crystal	system	functional	remark	result
fcc Cu Σ13 (510)[001] symmetric tilt grain boundary containing Si	1 solute atom per 0.98 nm²	DFT (PBEsol)	only its sign in r2SCAN was checked against measurements	Rice-Wang change in the work of separation per solute atom (negative if embrittling) (solute left where the cleavage finds it) 0.00 eV
Cu substituting for Ta at the (11-22) twin boundary in WC-type TaN	one solute atom per 0.84 nm²	r2SCAN meta-GGA	not checked against measurements; may not be fully relaxed; the host has moments that may be an artifact	Rice-Wang change in the work of separation per solute atom (negative if embrittling) (solute at its most stable site on either fracture surface) -0.94 eV; change in the work of separation per area (solute at its most stable site on either fracture surface) -0.18 J/m²; free-surface segregation energy from a substitutional site in bulk TaN (negative if bound) (solute at its most stable site on either fracture surface) -3.15 eV
carbon solute at the Σ11[1-10](113) symmetrical tilt grain boundary in face-centered cubic gold	1 solute atom per 0.71 nm²	DFT (PBEsol)	only its sign in r2SCAN was checked against measurements	Rice-Wang change in the work of separation per solute atom (negative if embrittling) (solute left where the cleavage finds it) -0.54 eV
Si-site P substitution at the coincidence interface joining tetragonal MoSi2(110) to Ti(0001)	0.71 nm² of interface per solute atom, supercell with 4:9 surface cells, rotation angle 0.1°, in-plane strains in Ti of 2.8% and 2.5%	DFT (PBEsol)	the same calculation in r2SCAN missed its lab check; an idealized interface, with no sites tried inside the Ti; a lower structure may exist; a lower, rearranged form isn't counted; the conductor would break within itself first	Rice-Wang change in the work of separation per solute atom (negative if embrittling) (solute on the MoSi2 fracture surface) 0.44 eV
F at the symmetric [1-100] tilt grain boundary with (11-24) boundary plane in hcp Ru	1 solute atom per 0.65 nm²	r2SCAN meta-GGA	only its sign was checked against measurements; the host has moments that may be an artifact	Rice-Wang change in the work of separation per solute atom (negative if embrittling) (solute at its most stable site on either fracture surface) -3.76 eV; change in the work of separation per area (solute at its most stable site on either fracture surface) -0.93 J/m²
Mg segregant at the Σ3 (112)[1-10] STGB in bcc W	1 solute atom per 0.74 nm²	r2SCAN meta-GGA	only its sign was checked against measurements	Rice-Wang change in the work of separation per solute atom (negative if embrittling) (solute at its most stable site on either fracture surface) -2.06 eV; change in the work of separation per area (solute at its most stable site on either fracture surface) -0.45 J/m²
Ti substituting for Al at the coincidence interface of RuAl(110) with Ti-terminated TiN(111)	one solute atom per 1.64 nm², matched at 13:21 surface cells, rotated by 11.3°, TiN strained by 1.7% and -1.2%	RPBE	the same calculation in r2SCAN missed its lab check; an idealized interface, with no sites tried inside the TiN; the conductor would break within itself first	Rice-Wang change in the work of separation per solute atom (negative if embrittling) (solute on the RuAl fracture surface) -0.07 eV
Ti at the coincidence interface of Rh(111) with N-terminated wurtzite AlN(000-1)	one solute atom per 0.75 nm², matched at 4:3 surface cells, rotated by 30°, AlN strained by -0.1% and -0.1%	DFT (PBEsol)	the same calculation in r2SCAN missed its lab check; an idealized interface, with no sites tried inside the AlN; includes a transfer of charge that parted faces wouldn't have	Rice-Wang change in the work of separation per solute atom (negative if embrittling) (solute on the AlN fracture surface) -2.78 eV
O at the Σ5 (001) twist grain boundary in fcc Al	one solute atom per 0.80 nm²	r2SCAN meta-GGA	only its sign was checked against measurements	Rice-Wang change in the work of separation per solute atom (negative if embrittling) (solute at its most stable site on either fracture surface) 0.08 eV; change in the work of separation per area (solute at its most stable site on either fracture surface) 0.02 J/m²
Mn at the coincidence interface of Ir(111) with Si-terminated 3C-SiC(111)	one solute atom per 0.77 nm², matched at 4:3 surface cells, rotated by 30°, SiC strained by 1.9% and 1.9%	RPBE	the same calculation in r2SCAN missed its lab check; an idealized interface, with no sites tried inside the SiC; the conductor would break within itself first	Rice-Wang change in the work of separation per solute atom (negative if embrittling) (solute on the Ir fracture surface) -0.05 eV
Sb at the Cu/TiN coincidence phase boundary with (111) planes facing each other and N-terminated TiN	0.66 nm² of interface per solute atom, surface cell ratio 4:3, relative rotation 30°, residual TiN strain -2.4% / -2.4%	RPBE	the same calculation in r2SCAN missed its lab check; an idealized interface, with no sites tried inside the TiN	Rice-Wang change in the work of separation per solute atom (negative if embrittling) (solute on the TiN fracture surface) -1.55 eV
substitutional Zr on the Al sublattice at the (211) twin boundary in θ-CuAl2	1 solute atom per 0.74 nm²	DFT (PBEsol)	not checked against measurements	Rice-Wang change in the work of separation per solute atom (negative if embrittling) (solute left where the cleavage finds it) 1.12 eV